We ran r2SCAN meta-GGA on triclinic CuNd2O14S2Te2 [P-1] and found that its lattice vibrational free energy at 50 K is 78 meV per atom, its lattice vibrational free energy at 100 K is 76 meV per atom, its lattice vibrational free energy at 200 K is 65 meV per atom, its lattice vibrational free energy at 298 K is 47 meV per atom, its lattice vibrational free energy at 600 K is -41 meV per atom and its lattice vibrational free energy at 1000 K is -211 meV per atom.

We ran r2SCAN+rVV10 on cristobalite-like GeSe2 [I-42d] and found that its lattice vibrational free energy at 50 K is 29 meV per atom, its lattice vibrational free energy at 100 K is 23 meV per atom, its lattice vibrational free energy at 200 K is 0.0 meV per atom, its lattice vibrational free energy at 298 K is -34 meV per atom, its lattice vibrational free energy at 600 K is -181 meV per atom and its lattice vibrational free energy at 1000 K is -434 meV per atom.

We ran r2SCAN+rVV10 on monoclinic PS2SeZn [C2/m] and found that its lattice vibrational free energy at 50 K is 42 meV per atom, its lattice vibrational free energy at 100 K is 38 meV per atom, its lattice vibrational free energy at 200 K is 21 meV per atom, its lattice vibrational free energy at 298 K is -6 meV per atom, its lattice vibrational free energy at 600 K is -129 meV per atom and its lattice vibrational free energy at 1000 K is -350 meV per atom.

We ran r2SCAN+U on Nd2NiO4 [P42/ncm] and found that its lattice vibrational free energy at 50 K is 54 meV per atom, its lattice vibrational free energy at 100 K is 52 meV per atom, its lattice vibrational free energy at 200 K is 40 meV per atom, its lattice vibrational free energy at 298 K is 20 meV per atom, its lattice vibrational free energy at 600 K is -81 meV per atom and its lattice vibrational free energy at 1000 K is -271 meV per atom.

We ran r2SCAN meta-GGA on orthorhombic AlMnS4Sc [Imma] and found that its lattice vibrational free energy at 50 K is 43 meV per atom, its lattice vibrational free energy at 100 K is 40 meV per atom, its lattice vibrational free energy at 200 K is 27 meV per atom, its lattice vibrational free energy at 298 K is 4 meV per atom, its lattice vibrational free energy at 600 K is -107 meV per atom and its lattice vibrational free energy at 1000 K is -313 meV per atom.

We ran r2SCAN meta-GGA on monoclinic B2MgO4 [C2/c] and found that its lattice vibrational free energy at 50 K is 116 meV per atom, its lattice vibrational free energy at 100 K is 116 meV per atom, its lattice vibrational free energy at 200 K is 113 meV per atom, its lattice vibrational free energy at 298 K is 106 meV per atom, its lattice vibrational free energy at 600 K is 58 meV per atom and its lattice vibrational free energy at 1000 K is -53 meV per atom.

When triclinic P10Si7Sr [P1] is calculated with r2SCAN meta-GGA, the lattice vibrational free energy at 50 K is 56 meV per atom, the lattice vibrational free energy at 100 K is 54 meV per atom, the lattice vibrational free energy at 200 K is 43 meV per atom, the lattice vibrational free energy at 298 K is 23 meV per atom, the lattice vibrational free energy at 600 K is -74 meV per atom and the lattice vibrational free energy at 1000 K is -260 meV per atom.

We ran r2SCAN+rVV10 on tetragonal As4Cd2SiSn [I-42m] and found that its lattice vibrational free energy at 50 K is 30 meV per atom, its lattice vibrational free energy at 100 K is 25 meV per atom, its lattice vibrational free energy at 200 K is 2 meV per atom, its lattice vibrational free energy at 298 K is -30 meV per atom, its lattice vibrational free energy at 600 K is -174 meV per atom and its lattice vibrational free energy at 1000 K is -424 meV per atom.

When rhombohedral B3CrO9Sr3 [R-3] is calculated with r2SCAN+U, the lattice vibrational free energy at 50 K is 90 meV per atom, the lattice vibrational free energy at 100 K is 89 meV per atom, the lattice vibrational free energy at 200 K is 81 meV per atom, the lattice vibrational free energy at 298 K is 67 meV per atom, the lattice vibrational free energy at 600 K is -10 meV per atom and the lattice vibrational free energy at 1000 K is -162 meV per atom.

We ran r2SCAN+U on monoclinic CoLiO4P [C2/c] and found that its lattice vibrational free energy at 50 K is 87 meV per atom, its lattice vibrational free energy at 100 K is 86 meV per atom, its lattice vibrational free energy at 200 K is 79 meV per atom, its lattice vibrational free energy at 298 K is 66 meV per atom, its lattice vibrational free energy at 600 K is -5 meV per atom and its lattice vibrational free energy at 1000 K is -152 meV per atom.

When triclinic BiO5PPb [P-1] is calculated with r2SCAN meta-GGA, the lattice vibrational free energy at 50 K is 69 meV per atom, the lattice vibrational free energy at 100 K is 66 meV per atom, the lattice vibrational free energy at 200 K is 51 meV per atom, the lattice vibrational free energy at 298 K is 29 meV per atom, the lattice vibrational free energy at 600 K is -74 meV per atom and the lattice vibrational free energy at 1000 K is -265 meV per atom.

When orthorhombic perovskite CoDyO3 is calculated with r2SCAN+U, the lattice vibrational free energy at 50 K is 70 meV per atom, the lattice vibrational free energy at 100 K is 69 meV per atom, the lattice vibrational free energy at 200 K is 61 meV per atom, the lattice vibrational free energy at 298 K is 47 meV per atom, the lattice vibrational free energy at 600 K is -33 meV per atom and the lattice vibrational free energy at 1000 K is -195 meV per atom.